Calculated properties

Na4Hf3Ti9N16(12-3) slab in Pm by r²SCAN => surface energy per unit area 1.17 J/m2
KBa4Sr3Bi3Te3 in R3, (01-12) surface by r2SCAN+rVV10 (remark: perhaps lowered by a distortion) => surface energy per unit area 0.58 J/m2
Na3RhAu2Sn3(30-31) slab in P-62m by r²SCAN => surface energy per unit area 0.66 J/m2
CsScTe4(111) slab in P4/nbm by r2SCAN+rVV10 => surface energy per unit area 0.45 J/m2
TmHfN2 in I41/amd, (100) surface by r²SCAN => surface energy per unit area 1.48 J/m2
CaPb3W4O16(113) slab in P-4 by r²SCAN => surface energy per unit area 0.46 J/m2
Ca2As7I in P213, (201) surface by r²SCAN (remark: perhaps lowered by a distortion) => surface energy per unit area 0.26 J/m2
K2MgNiSi2O7(0001) slab in P312 by r2SCAN+U => surface energy per unit area 1.12 J/m2
CuZrTiO5 in P212121, (102) surface by r2SCAN+U+rVV10 => surface energy per unit area 1.24 J/m2
Ca3YSc8O16(101) slab in Pm by r²SCAN => surface energy per unit area 1.39 J/m2
NaCa12Sn4SbTe18(001) slab in Cm by r²SCAN => surface energy per unit area 0.31 J/m2
Ti6Ru7Be(14-50) slab in R-3 by r²SCAN => surface energy per unit area 2.76 J/m2
Cs6Pb5InBr18(-212) slab in P1 by r2SCAN+rVV10 (remark: perhaps lowered by a distortion) => surface energy per unit area 0.23 J/m2
Ni2GeSi in Pmn21, (001) surface, no spin by r²SCAN => surface energy per unit area 1.67 J/m2
AlBPN in P3m1, (01-13) surface by r²SCAN => surface energy per unit area 1.67 J/m2
Co3Be2Al(11-21) slab in P-3m1, no spin by r²SCAN => surface energy per unit area 3.03 J/m2
Mg15BeO16(001) slab in P4_2/mmc by r²SCAN (remark: perhaps lowered by a distortion) => surface energy per unit area 1.03 J/m2
cubic potassium bismuthate(111) slab in Pn-3 by r²SCAN (remark: may be polar) => surface energy per unit area 0.79 J/m2
Mg6Pd5HfBr36(0001) slab in P321 by r²SCAN => surface energy per unit area 0.03 J/m2
CoMnScSbO6(0001) slab in R3 by r²SCAN => surface energy per unit area 0.82 J/m2
Hf5Si3(0001) slab in P6_3/mcm by r²SCAN => surface energy per unit area 2.05 J/m2
Ca27HgC27Se8(11-20) slab in P-6m2 by r²SCAN => surface energy per unit area 0.82 J/m2
ZrAu(111) slab in P4mm by r²SCAN => surface energy per unit area 1.54 J/m2
NiScGa15Sn7O40(021) slab in Pm, no spin by r²SCAN (remark: may be polar) => surface energy per unit area 1.03 J/m2
Ta3C2(01-17) slab in P-3m1 by r²SCAN => surface energy per unit area 2.32 J/m2
CdAl12Sn5O24(001) slab in Pm by r²SCAN => surface energy per unit area 1.08 J/m2
Cs5RbPtTe2 in Pm, (20-1) surface by r2SCAN+rVV10 => surface energy per unit area 0.28 J/m2
Y5Ge4Se14(100) slab in P1 by r2SCAN+rVV10 (remark: perhaps lowered by a distortion) => surface energy per unit area 0.54 J/m2
K7Sc8SbSe18(30-1) slab in C2/m by r2SCAN+rVV10 => surface energy per unit area 0.44 J/m2
NaY7Ag2Si6As4 in Cm, (110) surface by r²SCAN => surface energy per unit area 1.00 J/m2
Pt2ZrAl(10-16) slab in P6_3/mmc by GGA-PBEsol => surface energy per unit area 2.15 J/m2
Y5Rh4Ge10(100) slab in P4/mbm by r²SCAN => surface energy per unit area 1.42 J/m2